Calculated properties

Crystal  Space group  System  measured  Theory  Remark  Result
K2B3O4F(BF4)2  P1  -  -  PBE  -  formation enthalpy -2.8 eV atom⁻¹
CeFeNi4  Cmmm  -  -  r2SCAN  -  formation enthalpy -0.3 eV atom⁻¹
Li5AsSe  R3m, no. 160  -  -  r2SCAN+rVV10  -  computed smallest valence-to-conduction band separation at the same k-point 2.27 eV
AgBaClO2  Cmcm, no. 63  -  -  a learned potential, which relaxed it where DFT didn't  -  volume after relaxation with a machine-learning potential only 21.12 A^3/atom; MLFF formation energy at the MLFF-optimized geometry -1.518 eV atom⁻¹; MLIP E_hull (MLIP-relaxed structure) 84 meV per atom
MnRuOs3  Cmcm, no. 63  -  -  r2SCAN  -  largest site-resolved magnetic moment 3.25 μ_B; saturation magnetization 0.00 T; abs((N_↑ − N_↓)/(N_↑ + N_↓)) at EF 0.0 %; magnetic energy difference ΔE = E_other − EFM (lowest-energy other order) -258 meV per magnetic atom
CaMn2P2  P-3m1, no. 164  -  -  r2SCAN  -  calculated density 3.63 g/cm^3; formation energy ΔEcp relative to the most competing phases -143 meV per atom; crystal binding energy relative to isolated atoms 4.05 eV atom⁻¹
(AsCl4)(AsF6)  P4/n  -  -  r2SCAN+D4  -  calculated density 2.95 g/cm^3; formation energy ΔEcp relative to the most competing phases -74 meV per atom
K2CaPdF6  R-3, no. 148  -  -  r2SCAN  -  formation enthalpy -2.9 eV atom⁻¹
Rb2MnTiCl6  Pmma, no. 51  -  -  r2SCAN+U+rVV10  -  calculated density 3.09 g/cm^3; formation energy ΔEcp relative to the most competing phases -4 meV per atom
AgGaI4  P21/c, no. 14  -  -  r2SCAN+rVV10  -  magnetization M 0.0 μ_B/atom
chalcopyrite copper gallium sulfide  -  -  band gap = 2.4 eV (chalcopyrite, direct)  DD-r2SCANH with spin-orbit coupling  -  computed bandgap 2.2 eV
chromium dioxide  I-42d, no. 122  -  CrO2 (P42/mnm): density = 4.8 g/cm³ (powder)  r2SCAN+U  -  calculated density 2.78 g/cm^3; formation energy ΔEcp relative to the most competing phases 274 meV per atom; N(EF) 0.06 per eV per atom
Cs2SiH6  Fm-3m, no. 225  -  -  r2SCAN  -  average volume per atom 17 A^3/atom
LaNiC2  Cmcm  -  -  r2SCAN  -  formation enthalpy -0.3 eV atom⁻¹
MnCrO3(OH)  P21, no. 4  -  -  r2SCAN+rVV10  -  shear modulus 130 GPa; Young's modulus E 323 GPa
La2CuScO6  P21/c, no. 14  -  -  r2SCAN  -  magnetization M 0.0 μ_B/atom
Si2O3ClF  P1, no. 1  -  -  r2SCAN+rVV10  -  magnetization M 0.0 μ_B/atom
SrAlSbTe4  P21/c  -  -  r2SCAN  -  average volume per atom 35 A^3/atom
PI3·H2O  Cm, no. 8  -  -  r2SCAN+D4  -  calculated density 3.80 g/cm^3
Eu4Be3Si5  P-6m2, no. 187  -  -  r2SCAN  -  shear modulus 63.5 GPa; Young's modulus E 145 GPa
Mg2Ru3Ir2Si3  R-3m, no. 166  -  -  r2SCAN  -  magnetization M 0.0 μ_B/atom
Cr4NiB4H  Immm  -  -  r2SCAN  -  average volume per atom 8 A^3/atom
CaCeTa2O8  P2, no. 3  spin polarisation off  -  r2SCAN  -  calculated density 7.33 g/cm^3; crystal binding energy relative to isolated atoms 7.09 eV atom⁻¹
cubic inverse perovskite Ca3SiO  -  -  -  r2SCAN+rVV10  -  formation enthalpy -1.7 eV atom⁻¹
hafnium molybdate  P-3m1, no. 164  -  -  r2SCAN+rVV10  -  magnetization M 0.0 μ_B/atom
GdUPt2  Amm2, no. 38  -  -  r2SCAN  -  average volume per atom 23 A^3/atom
Sr3Lu8CdO16  Pm, no. 6  -  -  HSE06  -  computed smallest valence-to-conduction band separation at the same k-point 4.15 eV; calculated density 8.72 g/cm^3; formation energy ΔEcp relative to the most competing phases 31 meV per atom
La2MgVO6  P21/c, no. 14  -  -  r2SCAN+U  -  average volume per atom 12 A^3/atom
MnNbI6  R3, no. 146  -  -  r2SCAN+U+rVV10  the magnetic order is undecided  largest site-resolved magnetic moment 4.60 μ_B; saturation magnetization 0.24 T; magnetic energy difference ΔE = E_other − EFM (lowest-energy other order) -7 meV per magnetic atom
cesium hexafluorozirconate  P-3m1, no. 164  -  -  r2SCAN  -  computed bandgap 7.7 eV
elpasolite Cs2NaScF6  Fm-3m, no. 225  -  -  r2SCAN  -  formation enthalpy -3.6 eV atom⁻¹
Cs3Ni2O5  Cm  -  -  r2SCAN+rVV10  the magnetic order is undecided  magnetization M 0.1 μ_B/atom